Simulation summary

With RPBE, we obtain for a Si dangling bond (backed by two Si and one O) near the interface of SiO2 on Si0.75Ge0.25(001) strained to Si (0.7 Å into the Si0.75Ge0.25 from interface 2, total charge 0, reaction: Si-H + HF → Si-F + H2) (remark: one path at one site in one model; an end point may not be fully relaxed; not checked against measurements) a forward barrier of 1.20 eV.